First-principles data

[transition-state theory on HSE06-D3(BJ)//r2SCAN+rVV10] amorphous Si3N4 with 4.3 NH2 and 4.3 NH per nm², Mo(CO)6 adsorbed on a full inhibitor layer of HCOOH (bound by HCOOH + NH2* → CHO2* + NH3; 4.3 per nm²), 1.16 nm² cell, gas at 10 Pa (remark: not checked against measurements; one patch of a glass that a learned potential made; the slab has a lower form; with estimated vibrations): common logarithm of the fraction of sites occupied by the intact molecule at equilibrium at 250 °C, disregarding reactions = -7.2
[transition-state theory on r2SCAN+rVV10] dried a-SiO2 substrate with strained Si exposed at the surface and free OH at 1.4 groups/nm², SiCl4 adsorbed, 1.45 nm² periodic slab, gas held at 10 Pa (remark: not checked against measurements; one patch of a glass that a learned potential made; the slab has a lower form): common logarithm of the fraction of sites occupied by the intact molecule at equilibrium at 250 °C, disregarding reactions = -7.3
[transition-state theory on rev-vdW-DF2//r2SCAN+rVV10] TiN (100), bare, H2 adsorbed on a full inhibitor layer of aniline (bound by aniline → C6H6N* + ½ H2; 4.5 per nm²), 1.78 nm² periodic slab, gas held at 10 Pa (remark: r2SCAN+rVV10 missed its lab check on layers' densities and losses): common logarithm of the fraction of sites occupied by the intact molecule at equilibrium at 250 °C, disregarding reactions = -8.6
[transition-state theory on r2SCAN+rVV10] bare amorphous Al2O3, aniline adsorbed, 1.11 nm² cell, gas at 10 Pa (remark: one patch of a glass that a learned potential made): common logarithm of the fraction of sites occupied by the intact molecule at equilibrium at 250 °C, disregarding reactions = 0.0